DFT results

According to r2SCAN meta-GGA, the (20-21) face of HfTaNi6 (P-6m2) (spin polarisation off) has a surface formation energy of 2.56 J m⁻².

At the r2SCAN meta-GGA level, the (100) surface of P2Te3O11 (P21/c) shows a surface formation energy of 0.46 J m⁻².

According to r2SCAN meta-GGA, the (10-10) face of langasite-type barium tantalum gallium silicate has a surface formation energy of 1.06 J m⁻².

According to r2SCAN meta-GGA, the (10-11) surface of Bi3(TeO6)(BO3) (P63) has a surface formation energy of 0.62 J m⁻².

According to r2SCAN meta-GGA, the (111) surface of Ca6TiO8 (Fm-3m) has a surface formation energy of 1.62 J m⁻².

At the r2SCAN meta-GGA level, the (100) surface of Y3Sc2Ga3O12 (Ia-3d) shows a surface formation energy of 1.61 J m⁻².

At the r2SCAN meta-GGA level, the (111) face of Cr2SiB2 (Cmmm) (spin polarisation off) shows a surface formation energy of 2.27 J m⁻².

At the r2SCAN meta-GGA level, the (001) face of Ba3In (Pnma) shows a surface formation energy of 0.39 J m⁻².